Simulation summary

formula & symmetry & case & theory & remark & γ$_{surf}$ [J m-2] & measured \\
\hline
SrCaGe(001) & Pnma & t$_{film}$ = 18.4 Å & PBEsol+D3(BJ) & doubtful: it includes the strain energy of another functional's geometry & 1.03 & - \\
ZrHf3O8 & Cmmm & (010) surface, 10.4 Å film & LDA & doubtful: it includes the strain energy of another functional's geometry & 1.40 & - \\
VNbO4 & P-421m & (100) surface, 9.4 Å film & SevenNet-l3i5 (machine-learned potential) & - & 0.93 & - \\
Pd$_2$GeSi(100) & Pmn2$_1$ & t$_{film}$ = 6.9 Å & PBE & - & 1.14 & - \\
anatase-type iridium oxide(110) & - & t$_{film}$ = 6.8 Å & r²SCAN & - & 1.82 & - \\
LuAuSn & F-43m & (110) surface, 11.8 Å film & r²SCAN & doubtful: it includes the strain energy of another functional's geometry & 1.39 & - \\
CaHfSi$_2$(010) & Amm2 & t$_{film}$ = 10.0 Å & PBEsol & doubtful: it includes the strain energy of another functional's geometry & 1.77 & - \\
SnGe$_4$C(11-20) & P3m1 & t$_{film}$ = 3.9 Å & r²SCAN & doubtful: it includes the strain energy of another functional's geometry & 0.42 & - \\
HgZnSe$_2$(11-20) & P3m1 & t$_{film}$ = 6.3 Å & PBE & - & 0.15 & - \\
CsCl-type LuAu(110) & - & t$_{film}$ = 20.0 Å & PBE & - & 1.04 & - \\
ZrTi$_2$N$_2$O(110) & I4mm & t$_{film}$ = 6.6 Å & r²SCAN & - & 1.32 & - \\
AgIn(11-20) & P-6m2 & t$_{film}$ = 6.5 Å & WC & doubtful: it includes the strain energy of another functional's geometry & 0.73 & - \\
TiTaAl$_4$(010) & Amm2 & t$_{film}$ = 7.8 Å & PBE & doubtful: it includes the strain energy of another functional's geometry & 1.75 & - \\
AgCuIn$_4$(100) & I422 & t$_{film}$ = 6.9 Å & r²SCAN & doubtful: it includes the strain energy of another functional's geometry & 0.55 & - \\
Hf$_2$ZrTi$_2$N$_5$(010) & Imm2 & t$_{film}$ = 4.4 Å & r2SCAN+rVV10 & doubtful: it includes the strain energy of another functional's geometry & 1.80 & - \\
Cd$_2$SeTe(11-20) & R3m & t$_{film}$ = 6.7 Å & PET-OMat-S (machine-learned potential) & - & 0.23 & - \\
LiBeAs(100) & P4/nmm & t$_{film}$ = 5.6 Å & LDA & doubtful: it includes the strain energy of another functional's geometry & 0.85 & - \\
MgHf$_2$N$_3$I(110) & P4/mmm & t$_{film}$ = 9.0 Å & LDA & doubtful: it includes the strain energy of another functional's geometry & 1.10 & - \\
CoCu(11-20) & P-6m2 & t$_{film}$ = 8.6 Å & PET-OMat-S (machine-learned potential) & - & 1.96 & - \\
Al2PAs & P3m1 & (11-20) surface, 5.9 Å film & PBE & doubtful: it includes the strain energy of another functional's geometry & 0.78 & - \\
hcp Ag & P63/mmc & (0001) surface, 7.1 Å film & PBEsol & - & 1.02 & Ag (Fm-3m): mean surface energy 1.14 J/m² \\
L21 MnCo$_2$Sb(110) & - & t$_{film}$ = 6.3 Å & r2SCAN+rVV10 & doubtful: it includes the strain energy of another functional's geometry & 2.00 & - \\
niobium phosphide(110) & I4$_1$md & t$_{film}$ = 3.5 Å & PBE & doubtful: it includes the strain energy of another functional's geometry & 2.14 & - \\
anti-CdCl2-type cesium oxide(11-20) & R-3m & t$_{film}$ = 8.3 Å & r²SCAN & - & 0.22 & - \\